Simulation summary

r²SCAN predicts that a Ga atom (bonded to 4 O; 3.53 Å from the defect) at an O vacancy holding one H (charge -1; as H on metal; the missing O was bonded to 2 In and 2 Zn; nearest metals In at 1.5 Å, In at 2.1 Å, Zn at 2.5 Å, Zn at 2.6 Å and Ga at 3.9 Å) in amorphous InGaZnO4 of low density (5.24 g/cm³) (remark: not checked against measurements; a learned potential made the glass; metals trap two of the electrons, and in HSE06 such forms are almost never as stable as charge +1; without the cell's charged background, about 0.2 eV higher per unit of positive charge; with the core hole its sign may differ) has a Ga 1s BE shift (initial state only) vs. mean Ga BE of the defect-free film of -0.59 eV and an initial-state gallium 1s core-electron binding energy minus that of the same atom without the defect of -0.04 eV.

r²SCAN gives a Ga atom (bonded to 5 O; 2.80 Å from the defect) at interstitial H (charge -1; as H on metal; nearest metals Ga at 1.6 Å, Ga at 2.1 Å, Ga at 2.8 Å, Ga at 2.8 Å and Ga at 3.5 Å) in glassy Ga$_{2}$O$_{3}$ (remark: not checked against measurements; a learned potential made the glass; usually not the lowest form at this charge; without the cell's charged background, about 0.2 eV higher per unit of positive charge; with the core hole its sign may differ) a Ga 1s BE shift (initial state only) vs. mean Ga BE of the defect-free film of 0.05 eV and an initial-state gallium 1s core-electron binding energy minus that of the same atom without the defect of -0.24 eV.

r²SCAN predicts that a Ga atom (bonded to 4 O; 2.88 Å from the defect) at an O vacancy holding one H (charge +1; as H on metal; the missing O was bonded to 1 In, 1 Ga and 2 Zn; nearest metals Zn at 1.9 Å, In at 2.0 Å, Ga at 2.9 Å, Zn at 3.5 Å and Zn at 3.6 Å) in amorphous oxide with a metal composition of In:Ga:Zn = 5:1:6 (remark: not checked against measurements; a learned potential made the glass; includes a lasting rearrangement of the glass; without the cell's charged background, about 0.2 eV higher per unit of positive charge; with the core hole its sign may differ) has a Ga 1s BE shift (initial state only) vs. mean Ga BE of the defect-free film of 0.04 eV and an initial-state gallium 1s core-electron binding energy minus that of the same atom without the defect of 0.21 eV.

r²SCAN predicts that a Ga atom (bonded to 4 O; 3.41 Å from the defect) at interstitial H (charge -1; as a hydroxyl; nearest metals Ga at 2.5 Å, Zn at 2.7 Å, In at 2.8 Å, Ga at 3.4 Å and Zn at 3.6 Å) in amorphous In-Ga-Zn oxide (In:Ga:Zn = 1:1:4) (remark: not checked against measurements; a learned potential made the glass; metals trap two of the electrons, and in HSE06 such forms are almost never as stable as charge +1; includes a lasting rearrangement of the glass; without the cell's charged background, about 0.2 eV higher per unit of positive charge; with the core hole its sign may differ) has a Ga 1s BE shift (initial state only) vs. mean Ga BE of the defect-free film of -0.45 eV and an initial-state gallium 1s core-electron binding energy minus that of the same atom without the defect of 0.08 eV.